Computed values

When the reaction [C2H3O2]* + Mo(PhEt)2 → [C2H3O2]Mo(PhEt)* + PhEt (Mo(PhEt)2 = bis(ethylbenzene)molybdenum) at a full inhibitor layer of acetic acid (bound by AcOH + OH* → C2H3O2* + H2O; 3.4 per nm²), less one molecule per cell, on a-SiO2 with a surface OH coverage of 4.1 per nm² (1.45 nm² cell, gas at 10 Pa) is calculated with transition-state theory on rev-vdW-DF2//r2SCAN+rVV10 (remark: not checked against measurements; a structure isn't fully relaxed; from a constrained structure, not a true saddle; one patch of a glass that a learned potential made; the constraint may raise the top; the products lie above the transition state; the separated products may be too high; the slab has a lower form; with estimated vibrations), the log10 of the net rate per site in s⁻¹ at 150 °C, for this reaction in the absence of competing ones is -15.4, the log10 of the net rate per site in s⁻¹ at 250 °C, for this reaction in the absence of competing ones is -12.8 and the log10 of the net rate per site in s⁻¹ at 350 °C, for this reaction in the absence of competing ones is -11.0.
We ran transition-state theory on optB88-vdW//r2SCAN+rVV10 on the reaction C5H9O* → C4H9* + CO* at a full inhibitor layer of pivalic acid (bound by tBuCOOH → C5H9O* + O* + ½ H2; 2.6 per nm²) on clean Mo(110) (1.54 nm² cell) (remark: r2SCAN+rVV10 missed its lab check on layers' densities and losses; faster ways of decomposing weren't searched; the product can fall back, so it assumes a further step that takes 1 s; the products may lie far above their lowest places; with estimated vibrations) and found that its log10 of the net rate per site in s⁻¹ at 150 °C, for this reaction in the absence of competing ones is -18.1, its log10 of the net rate per site in s⁻¹ at 250 °C, for this reaction in the absence of competing ones is -14.7, its log10 of the net rate per site in s⁻¹ at 350 °C, for this reaction in the absence of competing ones is -12.3 and its log10 of the net rate per site in s⁻¹ at 450 °C, for this reaction in the absence of competing ones is -10.7.
We ran transition-state theory on rev-vdW-DF2//r2SCAN+rVV10 on the reaction MoCl5 → MoCl4* + Cl* at a full inhibitor layer of isopropanol (bound by iPrOH → C3H7O* + ½ H2; 5.0 per nm²) on bare TiN(100) (1.78 nm² cell, gas at 10 Pa) (remark: not checked against measurements; a product has no bond to the surface, and might desorb; each molecule is taken to wait as the bound ion; from a constrained structure, not a true saddle; the adsorbed precursor is ionized, so this holds only at about one per cell; the product can fall back, so it assumes a further step that takes 1 s; with estimated vibrations) and found that its log10 of the net rate per site in s⁻¹ at 250 °C, for this reaction in the absence of competing ones is -1.8, its log10 of the net rate per site in s⁻¹ at 400 °C, for this reaction in the absence of competing ones is -3.2 and its log10 of the net rate per site in s⁻¹ at 550 °C, for this reaction in the absence of competing ones is -5.3.
We ran transition-state theory on r2SCAN+rVV10 on the reaction Hf(NMe2)4 → HfC8H24N4(H)* (in which the surface's O-H bond parts, with what it took from the surface in brackets; Hf(NMe2)4 = tetrakis(dimethylamido)hafnium) at a full inhibitor layer of phenylphosphonic acid (bound by PhPO3H2 + OH* → PC6H5O3* + H* + H2O; 3.3 per nm²) on a-HfO2 with a surface OH coverage of 6.7 per nm² (1.19 nm² cell, gas at 10 Pa) (remark: not checked against measurements; one patch of a glass that a learned potential made; the product can fall back, so it assumes a further step that takes 1 s; with estimated vibrations) and found that its log10 of the net rate per site in s⁻¹ at 150 °C, for this reaction in the absence of competing ones is -17.1, its log10 of the net rate per site in s⁻¹ at 250 °C, for this reaction in the absence of competing ones is -17.8 and its log10 of the net rate per site in s⁻¹ at 350 °C, for this reaction in the absence of competing ones is -18.3.
We ran transition-state theory on r2SCAN+rVV10 on the reaction O-H* + Hf(MeCp)2Me(OMe) → O-Hf(MeCp)2(OMe)* + CH4 (Hf(MeCp)2Me(OMe) = methoxo(methyl)bis(methylcyclopentadienyl)hafnium) on 4H-SiC(0001) with 1 ML of OH (one atop each surface Si) (0.98 nm² cell, gas at 10 Pa) (remark: this method missed its lab check on sticking probabilities; on the hexagonally stacked one of this polytype's two terraces; the saddle may be that of another motion) and found that its log10 of the net rate per site in s⁻¹ at 150 °C, for this reaction in the absence of competing ones is -10.2, its log10 of the net rate per site in s⁻¹ at 250 °C, for this reaction in the absence of competing ones is -9.1, its log10 of the net rate per site in s⁻¹ at 350 °C, for this reaction in the absence of competing ones is -8.3 and its log10 of the net rate per site in s⁻¹ at 450 °C, for this reaction in the absence of competing ones is -7.8.
When the reaction C5H14NSi* → CH2* + C4H12NSi* at a full inhibitor layer of (dimethylamino)trimethylsilane (bound by SiMe3(NMe2) → SiC5H14N* + ½ H2; 1.9 per nm²) on bare Cu(110) (1.08 nm² cell) is calculated with transition-state theory on optB88-vdW//r2SCAN+rVV10 (remark: r2SCAN+rVV10 missed its lab check on layers' densities and losses; faster ways of decomposing weren't searched; the product can fall back, so it assumes a further step that takes 1 s; the products may lie far above their lowest places; the saddle may be that of another motion; with estimated vibrations), the log10 of the net rate per site in s⁻¹ at 150 °C, for this reaction in the absence of competing ones is -14.2, the log10 of the net rate per site in s⁻¹ at 250 °C, for this reaction in the absence of competing ones is -11.5, the log10 of the net rate per site in s⁻¹ at 350 °C, for this reaction in the absence of competing ones is -9.6 and the log10 of the net rate per site in s⁻¹ at 450 °C, for this reaction in the absence of competing ones is -8.3.
When the reaction C2H3O2* → C2H3O* + O* at a full inhibitor layer of acetic acid (bound by AcOH → C2H3O2* + ½ H2; 6.8 per nm²) on clean Co(0001) (1.47 nm² cell) is calculated with transition-state theory on rev-vdW-DF2//r2SCAN+rVV10 (remark: r2SCAN+rVV10 missed its lab check on layers' densities and losses; faster ways of decomposing weren't searched; other bonds change too; the product can fall back, so it assumes a further step that takes 1 s; the products may lie far above their lowest places; with estimated vibrations), the log10 of the net rate per site in s⁻¹ at 150 °C, for this reaction in the absence of competing ones is -10.8, the log10 of the net rate per site in s⁻¹ at 250 °C, for this reaction in the absence of competing ones is -8.8, the log10 of the net rate per site in s⁻¹ at 350 °C, for this reaction in the absence of competing ones is -7.4 and the log10 of the net rate per site in s⁻¹ at 450 °C, for this reaction in the absence of competing ones is -6.4.
We ran transition-state theory on optB88-vdW//r2SCAN+rVV10 on the reaction Ru(EtCp)* + H2 → RuH* + EtCpH on amorphous Al2O3 with 7.2 OH per nm² after the reaction O-H* + Ru(EtCp)(NC4H4) → O-Ru(EtCp)* + pyrrole (1.11 nm² cell, gas at 10 Pa) (remark: not checked against measurements; from a constrained structure, not a true saddle; one patch of a glass that a learned potential made; the precursor's own reaction is doubtful; the reference surface relaxed to a lower form; the slab has a lower form; with estimated vibrations) and found that its log10 of the net rate per site in s⁻¹ at 150 °C, for this reaction in the absence of competing ones is -37.7, its log10 of the net rate per site in s⁻¹ at 250 °C, for this reaction in the absence of competing ones is -29.0, its log10 of the net rate per site in s⁻¹ at 350 °C, for this reaction in the absence of competing ones is -23.2 and its log10 of the net rate per site in s⁻¹ at 450 °C, for this reaction in the absence of competing ones is -19.0.
When the reaction MoCl5 → MoCl5* (in which the surface's Si-Si bond parts) on H-passivated Si(110) with a single H bonded to every outermost Si atom (1.25 nm² cell, gas at 10 Pa) is calculated with transition-state theory on HSE06-D3(BJ)//r2SCAN+rVV10 (remark: r2SCAN+rVV10 missed its lab check on sticking probabilities; its electronic state is in doubt; the product can fall back, so it assumes a further step that takes 1 s; with estimated vibrations), the log10 of the net rate per site in s⁻¹ at 150 °C, for this reaction in the absence of competing ones is -9.6, the log10 of the net rate per site in s⁻¹ at 250 °C, for this reaction in the absence of competing ones is -10.4, the log10 of the net rate per site in s⁻¹ at 350 °C, for this reaction in the absence of competing ones is -10.9 and the log10 of the net rate per site in s⁻¹ at 450 °C, for this reaction in the absence of competing ones is -11.3.
We ran transition-state theory on optB88-vdW//r2SCAN+rVV10 on the reaction HfCl4 → HfCl3* + Cl* at a full inhibitor layer of aniline (bound by aniline → C6H6N* + ½ H2; 3.5 per nm²), less one molecule per cell, on W(110) with a (2×1) overlayer of 0.5 ML O in threefold hollow sites (1.70 nm² cell, gas at 10 Pa) (remark: not checked against measurements; the product can fall back, so it assumes a further step that takes 1 s; with estimated vibrations) and found that its log10 of the net rate per site in s⁻¹ at 150 °C, for this reaction in the absence of competing ones is 1.4, its log10 of the net rate per site in s⁻¹ at 250 °C, for this reaction in the absence of competing ones is -1.4 and its log10 of the net rate per site in s⁻¹ at 350 °C, for this reaction in the absence of competing ones is -3.3.
We ran transition-state theory on optB88-vdW//r2SCAN+rVV10 on the reaction N-H* + Ru(dmpd)2 → N-Ru(dmpd)* + Hdmpd (Ru(dmpd)2 = bis(2,4-dimethylpentadienyl)ruthenium) on amorphous Si3N4, surface groups: 4.3 NH2/nm² + 4.3 NH/nm² (1.16 nm² cell, gas at 10 Pa) (remark: r2SCAN+rVV10 missed its lab check on sticking probabilities; an upper limit; its edge-sharing tetrahedra may be unusually reactive; one patch of a glass that a learned potential made; the slab has a lower form) and found that its log10 of the net rate per site in s⁻¹ at 150 °C, for this reaction in the absence of competing ones is -2.6, its log10 of the net rate per site in s⁻¹ at 250 °C, for this reaction in the absence of competing ones is -2.5 and its log10 of the net rate per site in s⁻¹ at 350 °C, for this reaction in the absence of competing ones is -2.4.
We ran transition-state theory on rev-vdW-DF2//r2SCAN+rVV10 on the reaction HfCl4 → HfCl3* + Cl* at a full inhibitor layer of aniline (bound by aniline + OH* → C6H6N* + H2O; 4.9 per nm²), less one molecule per cell, on (0001) facet of wurtzite-type ZnO bearing 5.6 bridging hydroxyl (OH) groups per square nanometer (1.44 nm² cell, gas at 10 Pa) (remark: not checked against measurements; a product has no bond to the surface, and might desorb; a surface atom is drawn up, over an unknown barrier; from a constrained structure, not a true saddle; other bonds change too; the polar slab has an unscreened field; the top may be a constrained point on the way into the layer; with estimated vibrations) and found that its log10 of the net rate per site in s⁻¹ at 150 °C, for this reaction in the absence of competing ones is -10.1, its log10 of the net rate per site in s⁻¹ at 250 °C, for this reaction in the absence of competing ones is -8.3 and its log10 of the net rate per site in s⁻¹ at 350 °C, for this reaction in the absence of competing ones is -7.1.
When the reaction [C2H5O]* + RuCp2 → C5H5* + [C2H5O]Ru(C5H5) (RuCp2 = bis(cyclopentadienyl)ruthenium) at a full inhibitor layer of ethanol (bound by EtOH → C2H5O* + ½ H2; 5.7 per nm²), less one molecule per cell, on clean Ru(0001) (1.57 nm² cell, gas at 10 Pa) is calculated with transition-state theory on r2SCAN+rVV10 (remark: not checked against measurements; a lower path may exist; an inhibitor lifts off the surface, over an unknown barrier; from a constrained structure, not a true saddle; the separated products may be too high; with estimated vibrations), the log10 of the net rate per site in s⁻¹ at 150 °C, for this reaction in the absence of competing ones is -13.2 and the log10 of the net rate per site in s⁻¹ at 250 °C, for this reaction in the absence of competing ones is -10.8.
We ran transition-state theory on rev-vdW-DF2//r2SCAN+rVV10 on the reaction C2H5O* + H2 → EtOH + H* at a full inhibitor layer of ethanol (bound by EtOH + OH* → C2H5O* + H2O; 5.7 per nm²) on wurtzite CoO(0001) with 5.7 bridging OH per nm² (a model of native cobalt oxide) (1.40 nm² cell, gas at 10 Pa) (remark: r2SCAN+rVV10 missed its lab check on layers' densities and losses; includes a rearrangement of the surface; the loss may only thin the layer; the reference surface relaxed to a lower form; this method nearly closes the oxide's gap) and found that its log10 of the net rate per site in s⁻¹ at 150 °C, for this reaction in the absence of competing ones is -3.3, its log10 of the net rate per site in s⁻¹ at 250 °C, for this reaction in the absence of competing ones is -2.1, its log10 of the net rate per site in s⁻¹ at 350 °C, for this reaction in the absence of competing ones is -1.3 and its log10 of the net rate per site in s⁻¹ at 450 °C, for this reaction in the absence of competing ones is -0.8.
We ran transition-state theory on optB88-vdW//r2SCAN+rVV10 on the reaction Hf(NMe2)4 → C8H23HfN4* + H* (by C-H scission; Hf(NMe2)4 = tetrakis(dimethylamido)hafnium) at a full inhibitor layer of butanal (bound by butanal → C4H7O* + ½ H2; 5.4 per nm²), less one molecule per cell, on clean Pt(111) (1.67 nm² cell, gas at 10 Pa) (remark: not checked against measurements; a product has no bond to the surface, and might desorb; assumes that the H is carried off; the reference layer relaxed to a lower form; with estimated vibrations) and found that its log10 of the net rate per site in s⁻¹ at 150 °C, for this reaction in the absence of competing ones is -6.4, its log10 of the net rate per site in s⁻¹ at 250 °C, for this reaction in the absence of competing ones is -6.3 and its log10 of the net rate per site in s⁻¹ at 350 °C, for this reaction in the absence of competing ones is -6.3.
We ran transition-state theory on rev-vdW-DF2//r2SCAN+rVV10 on the reaction Hf(NMe2)4 → C8H23HfN4* + H* (by C-H scission; Hf(NMe2)4 = tetrakis(dimethylamido)hafnium) at a full inhibitor layer of butanethiol (bound by BuSH → C4H9S* + H*; 4.4 per nm²) on clean NiSi(010) (Pnma setting, b the shortest axis) (1.13 nm² cell, gas at 10 Pa) (remark: not checked against measurements; a product has no bond to the surface, and might desorb; assumes that the H is carried off; crowded by its periodic images; the slab has a lower form; with estimated vibrations) and found that its log10 of the net rate per site in s⁻¹ at 150 °C, for this reaction in the absence of competing ones is -32.6, its log10 of the net rate per site in s⁻¹ at 250 °C, for this reaction in the absence of competing ones is -28.0 and its log10 of the net rate per site in s⁻¹ at 350 °C, for this reaction in the absence of competing ones is -24.8.
When the reaction O-H* + Ru(EtCp)2 → O-Ru(EtCp)* + EtCpH (Ru(EtCp)2 = bis(ethylcyclopentadienyl)ruthenium) at a full inhibitor layer of 3-hexyne (bound by hexyne + H* → C6H11*; 2.7 per nm²), less one molecule per cell, on amorphous MoO3 surface bearing 4.1 OH groups per square nanometer, a model of the native oxide on Mo metal (1.46 nm² cell, gas at 10 Pa) is calculated with transition-state theory on rev-vdW-DF2//r2SCAN+rVV10 (remark: not checked against measurements; an unconfirmed saddle; one patch of a glass that a learned potential made; the separated products may be too high; with estimated vibrations), the log10 of the net rate per site in s⁻¹ at 150 °C, for this reaction in the absence of competing ones is -18.0, the log10 of the net rate per site in s⁻¹ at 250 °C, for this reaction in the absence of competing ones is -14.8 and the log10 of the net rate per site in s⁻¹ at 350 °C, for this reaction in the absence of competing ones is -12.6.
We ran transition-state theory on rev-vdW-DF2//r2SCAN+rVV10 on the reaction RuO4 → RuO3* + O* on bare (100) face of TiC (1.21 nm² cell, gas at 10 Pa) (remark: this method missed its lab check on sticking probabilities; a structure isn't fully relaxed; its electronic state is in doubt; with estimated vibrations) and found that its log10 of the net rate per site in s⁻¹ at 150 °C, for this reaction in the absence of competing ones is 0.7, its log10 of the net rate per site in s⁻¹ at 250 °C, for this reaction in the absence of competing ones is 3.1, its log10 of the net rate per site in s⁻¹ at 350 °C, for this reaction in the absence of competing ones is 4.1 and its log10 of the net rate per site in s⁻¹ at 450 °C, for this reaction in the absence of competing ones is 4.2.
When the reaction C2H5O* + H2O → EtOH + OH* at a full inhibitor layer of ethanol (bound by EtOH + OH* → C2H5O* + H2O; 3.4 per nm²) on amorphous WO3 with 4.1 OH per nm² (a model of tungsten's native oxide) (1.46 nm² cell, gas at 10 Pa) is calculated with transition-state theory on r2SCAN+rVV10 (remark: this method missed its lab check on layers' densities and losses; a lower path may exist; one patch of a glass that a learned potential made; the loss may only thin the layer), the log10 of the net rate per site in s⁻¹ at 150 °C, for this reaction in the absence of competing ones is -7.2, the log10 of the net rate per site in s⁻¹ at 250 °C, for this reaction in the absence of competing ones is -5.2, the log10 of the net rate per site in s⁻¹ at 350 °C, for this reaction in the absence of competing ones is -3.8 and the log10 of the net rate per site in s⁻¹ at 450 °C, for this reaction in the absence of competing ones is -2.8.
When the reaction Mo(PhEt)2 → C16H19Mo* + H* (by C-H scission, with the H going to the surface's N; Mo(PhEt)2 = bis(ethylbenzene)molybdenum) on bare cubic TaN(100), distorted (1.54 nm² cell, gas at 10 Pa) is calculated with transition-state theory on rev-vdW-DF2//r2SCAN+rVV10 (remark: this method missed its lab check on sticking probabilities; a higher saddle may lie on the way; a structure isn't fully relaxed; its electronic state is in doubt; the adsorbed molecule has a nearly broken bond; the ideal slab's distortion is peculiar to this cell; the product can fall back, so it assumes a further step that takes 1 s; with estimated vibrations), the log10 of the net rate per site in s⁻¹ at 150 °C, for this reaction in the absence of competing ones is -0.7, the log10 of the net rate per site in s⁻¹ at 250 °C, for this reaction in the absence of competing ones is -3.4, the log10 of the net rate per site in s⁻¹ at 350 °C, for this reaction in the absence of competing ones is -5.2 and the log10 of the net rate per site in s⁻¹ at 450 °C, for this reaction in the absence of competing ones is -6.4.
When the reaction [C6H6N]* + MoO2Cl2 → Cl* + [C6H6N]MoO2Cl at a full inhibitor layer of aniline (bound by aniline → C6H6N* + ½ H2; 3.0 per nm²) on clean Rh(111) (0.99 nm² cell, gas at 10 Pa) is calculated with transition-state theory on r2SCAN+rVV10 (remark: not checked against measurements; an unconfirmed saddle; r2SCAN+rVV10's magnetism here may be an artefact; the separated products may be too high; with estimated vibrations), the log10 of the net rate per site in s⁻¹ at 250 °C, for this reaction in the absence of competing ones is -0.7, the log10 of the net rate per site in s⁻¹ at 400 °C, for this reaction in the absence of competing ones is -0.6 and the log10 of the net rate per site in s⁻¹ at 550 °C, for this reaction in the absence of competing ones is -0.4.
We ran transition-state theory on optB88-vdW//r2SCAN+rVV10 on the reaction Ru(dmbd)(CO)3 → Ru(dmbd)(CO)2* + CO (Ru(dmbd)(CO)3 = tricarbonyl(2,3-dimethylbutadiene)ruthenium) on Si0.5Ge0.5(100)-(2×1), with one H on each dimer atom (1.22 nm² cell, gas at 10 Pa) (remark: r2SCAN+rVV10 missed its lab check on sticking probabilities; one random arrangement of the alloy; with estimated vibrations) and found that its log10 of the net rate per site in s⁻¹ at 150 °C, for this reaction in the absence of competing ones is -10.3, its log10 of the net rate per site in s⁻¹ at 250 °C, for this reaction in the absence of competing ones is -8.4, its log10 of the net rate per site in s⁻¹ at 350 °C, for this reaction in the absence of competing ones is -7.1 and its log10 of the net rate per site in s⁻¹ at 450 °C, for this reaction in the absence of competing ones is -6.1.
We ran transition-state theory on r2SCAN+rVV10 on the reaction Ru(EtCp)* + H2 → RuH(EtCp)* + H* (with that H on an atom that held the fragment) on amorphous TiO2 with 4.1 OH per nm², carrying the product of O-H* + Ru(EtCp)(NC4H4) → O-Ru(EtCp)* + pyrrole (1.46 nm² cell, gas at 10 Pa) (remark: not checked against measurements; one patch of a glass that a learned potential made; the path runs on past a lower product; the product can fall back, so it assumes a further step that takes 1 s; with estimated vibrations) and found that its log10 of the net rate per site in s⁻¹ at 150 °C, for this reaction in the absence of competing ones is -20.2, its log10 of the net rate per site in s⁻¹ at 250 °C, for this reaction in the absence of competing ones is -18.3, its log10 of the net rate per site in s⁻¹ at 350 °C, for this reaction in the absence of competing ones is -17.0 and its log10 of the net rate per site in s⁻¹ at 450 °C, for this reaction in the absence of competing ones is -16.0.
When the reaction Co(C5H5)* + H2 → CoH* + CpH on Cu2O(100) with 5.6 bridging OH per nm² (a model of copper's native oxide), carrying the product of O-H* + CoCp2 → O-Co(C5H5)* + CpH (1.43 nm² cell, gas at 10 Pa) is calculated with transition-state theory on rev-vdW-DF2//r2SCAN+rVV10 (remark: not checked against measurements; a bond of the adsorbed molecule is much longer than in the gas; a spin crossing wasn't calculated; its electronic state is in doubt; the precursor's own reaction is doubtful), the log10 of the net rate per site in s⁻¹ at 150 °C, for this reaction in the absence of competing ones is -9.3, the log10 of the net rate per site in s⁻¹ at 250 °C, for this reaction in the absence of competing ones is -8.6, the log10 of the net rate per site in s⁻¹ at 350 °C, for this reaction in the absence of competing ones is -6.2 and the log10 of the net rate per site in s⁻¹ at 450 °C, for this reaction in the absence of competing ones is -4.5.